Computed values

- Zn₃Mn in Pm3̄m: DFT-LDA (remark: not the ground state) net magnetization 0.53 μ_B/atom
- WRuIrCo in Pmmm, -0.75% uniaxial strain along [100]: r2SCAN meta-GGA DOS within ~0.2 eV of E_F 0.479 states/eV per atom, mean carrier speed at the Fermi energy 5.000 10⁵ m/s
- ReTaS₂Se₂ in P3m1: PBE+D3(BJ) ΔE_f -0.63 eV per atom
- W₄Ta in C2/m, -1.2% biaxial strain in the (001) plane: PET-OMat-S (machine-learned potential) mean atomic volume 16.3 Å^3/atom